DFT results

DFT-HSE06 gives NbBiBaO₆ (P-31c) an electronic contribution to the dielectric constant of 4.03, a refr. index of 2.01, a birefringence δ of 0.386, a sub-bandgap reflectance of 0.112 and an electronic part of the polarisability (αel) of 17.9 Å³ per formula unit.
DFT-HSE06 gives NbCuO₃ (P2₁/c) an electronic contribution to the dielectric constant of 6.61, a refr. index of 2.57, a birefringence δ of 0.163, a sub-bandgap reflectance of 0.194 and an electronic part of the polarisability (αel) of 8.60 Å³ per formula unit.
DFT-r2SCAN predicts that CaS₂C₂N₂ (C2/c) has an electronic contribution to the dielectric constant of 3.51, a lattice contribution to the static dielectric constant of 3.99, a refr. index of 1.87, a birefringence δ of 0.337, a sub-bandgap reflectance of 0.092 and an electronic part of the polarisability (αel) of 13.2 Å³ per formula unit.
DFT-HSE06 predicts that NaCaVO4 (Cmcm) has an electronic contribution to the dielectric constant of 3.03, a refr. index of 1.74, a birefringence δ of 0.020, a sub-bandgap reflectance of 0.073 and an electronic part of the polarisability (αel) of 9.34 Å³ per formula unit.